First-principles data

Al₄Ca₂Ga₃Zn in P-4m2, neutral antisite Al on the Ga sublattice (4-fold site), 30-atom cell by vdW-DF2 => near-Fermi-level density of states (DOS, window half-width ≈ 0.4 eV) 0.261 states/eV per atom
Cd2HgSeTe2 in C2, neutral Hg vacancy, 24-atom cell by hybrid DFT (HSE06) => calculated maximum bandgap in the neighbourhood of the Fermi energy 0.703 eV, calculated energy separation between the highest filled and lowest empty states 0.000 eV
AlIn₂Zr in I4/mmm, (100) face, 8.2 Å film by SCAN+rVV10 (remark: doubtful: it includes the strain energy of another functional's geometry) => surface energy 1.56 J/m²
Sc3As2S in P-3m1, (10-10) surface, 16.3 Å film by hybrid DFT (HSE06) (remark: doubtful: it includes the strain energy of another functional's geometry) => surface energy 1.93 J/m²